First-principles data

| Formula | Space group | System | Method | Result |
|---|---|---|---|---|
| Al1 F1 S1 | Amm2, orthorhombic | - | AK13 | calculated smallest direct gap 5.259 eV |
| Al6 C3 N2 | R-3m, rhombohedral | uniaxial strain ε = -1% along [1-100] | r2SCAN | energy relative to the unstrained cell 0.823 meV/atom; uniaxial stress, positive in tension -2.650 GPa |
| At2 Ca1 | P-3m1, trigonal | (0001) plane strained biaxially by +1% | r²SCAN+rVV10 | electron effective mass 0.21 m_e |
| Ge1 Ir2 Mn1 | Fm-3m, cubic | - | vdW-DF2 | lowest optical phonon at the zone centre (negative if imaginary) 112.7 cm⁻¹ |